With HSE06, we obtain for complex of Mo_W and a nearby H adatom in unsupported monolayer 2H-WSe2 (remark: the same atoms are lower as another defect; not checked against measurements) a complex binding energy (neutral defects, isolated defects minus complex) of 0.21 eV. Calculations on a free-standing wire, 1.32 nm across and running along [100], of Au (space group Fm-3m) (32 atoms per repeat) with r2SCAN yield a fraction of bulk bonds broken in the ideal cut (bond cutoff 3.5 Å) of 22 % and a fraction of undercoordinated atoms in the ideal bulk-cut structure of 62 %. Calculations on a free-standing (101) film of 6 cation layers cut from tetragonal (P42/nmc) Hf0.5Zr0.5O2 (indexed on a 3.6 × 3.6 × 5.2 Å cell, Hf and Zr in alternate planes, 1×2 cell, bare) with r2SCAN+rVV10 (remark: not checked against measurements) yield an average bond length in cation layer 1 from the surface with the higher vacuum level of 2.135 Å, an average bond length in cation layer 2 from the surface with the higher vacuum level of 2.152 Å, an average bond length in cation layer 3 from the surface with the higher vacuum level of 2.151 Å, an average bond length in cation layer 4 from the surface with the higher vacuum level of 2.148 Å, an average bond length in cation layer 5 from the surface with the higher vacuum level of 2.144 Å and an average bond length in cation layer 6 from the surface with the higher vacuum level of 2.129 Å. Calculations on one CO2 molecule in OSG (SiCOH) with one methyl group per three Si atoms (modeled as Si30C10O55H30) (at one cell's lowest site, centred 2.47 Å from the nearest atom of the undisturbed glass, closest contact C to H 2.62 Å, at rest) with r2SCAN+rVV10 (remark: the glass is a bond-switching model) yield a 7th highest harmonic vibrational wavenumber of the guest in the rigid glass of 80 cm⁻¹, a 8th highest harmonic vibrational wavenumber of the guest in the rigid glass of 70 cm⁻¹ and a 9th highest harmonic vibrational wavenumber of the guest in the rigid glass of 40 cm⁻¹.